Formula  Space group  Case  Method  Density of states within about 0.4 eV of the Fermi level [states/eV per atom]
Pd2Pt5Mg  C2/m, No. 12  indium incorporated on the palladium sublattice (In_Pd), 1 in every 8 substituted  r2SCAN  0.815
Ag4Al3  Immm  neutral Ag vacancy (next to 6 Ag and 6 Al), 35-atom cell  r2SCAN+D4  0.273